CuInMg$_6$ (I4/mmm) by r²SCAN → reflectivity at 450 nm 87 %, reflectivity at 550 nm 88 %, reflectivity at 633 nm 87 %, reflectivity at 650 nm 87 %
AsBiSSn (Pmm2) by r²SCAN+rVV10 → reflectivity at 450 nm 65 %, reflectivity at 550 nm 66 %, reflectivity at 633 nm 63 %, reflectivity at 650 nm 63 %
CuNi$_3$ (P$\bar{6}$m2) by r²SCAN → reflectivity at 450 nm 65 %, reflectivity at 550 nm 71 %, reflectivity at 633 nm 70 %, reflectivity at 650 nm 70 %
Pd$_5$Sr$_6$ (Immm) by r²SCAN → reflectivity at 450 nm 47 %, reflectivity at 550 nm 56 %, reflectivity at 633 nm 58 %, reflectivity at 650 nm 59 %
BiInPSr$_2$ (P2$_1$/m) by r²SCAN+rVV10 → reflectivity at 450 nm 37 %, reflectivity at 550 nm 31 %, reflectivity at 633 nm 35 %, reflectivity at 650 nm 35 %
PdSnZr$_4$ (P4/mcc) by r²SCAN → reflectivity at 450 nm 46 %, reflectivity at 550 nm 51 %, reflectivity at 633 nm 57 %, reflectivity at 650 nm 57 %
ZrInAl (I41/amd) by r²SCAN → reflectivity at 450 nm 50 %, reflectivity at 550 nm 53 %, reflectivity at 633 nm 52 %, reflectivity at 650 nm 52 %
IrAu8 (I4/mmm) by r²SCAN → reflectivity at 450 nm 57 %, reflectivity at 550 nm 62 %, reflectivity at 633 nm 69 %, reflectivity at 650 nm 71 %